Computed values

Formula & Functional & Remark & Result \\
\hline
hexagonal rhenium(10$\bar{1}$1)/tetragonal calcium tungstate (001) stack, fit 2 & r²SCAN+rVV10 & this method failed a lab check: work of separation & work of separation 1.40 J m⁻² \\
cubic platinum(111)/hexagonal erbium(0001) stack & r²SCAN+rVV10 & - & work of separation 5.48 J m⁻²; shortest distance across the interface 2.62 Å; contact potential difference Φ(Pt) − Φ(Er) 2.35 eV \\
cubic niobium(110)/cubic HfW$_2$(111) stack, fit 3 & r²SCAN+rVV10 & - & work of separation 5.79 J m⁻²; shortest distance across the interface 2.60 Å; contact potential difference Φ(Nb) − Φ(HfW$_2$) -0.373 eV \\
cubic lithium iodide (111)/rhombohedral Y$_6$WO$_{12}$(10$\bar{1}$1) stack, fit 2 & r²SCAN+rVV10 & - & work of separation 1.30 J m⁻²; shortest distance across the interface 1.77 Å; interface dipole potential step ΔV 1.09 eV \\